Formula	Symmetry	System	Method	Result
B-type Sc₂O₃	-	uniaxial [001] strain of +3%	GGA-PBEsol	distance from O to its farthest first-shell neighbor 2.557 Å; average transverse strain -0.707 %
ordered Ge₀.₇₅Si₀.₂₅O₂	Cmmm, No. 65	ε_biax = +0.5% in the (100) plane	GGA-PBE	distance from O to its farthest first-shell neighbor 1.963 Å; strain along the (100) plane normal -0.163 %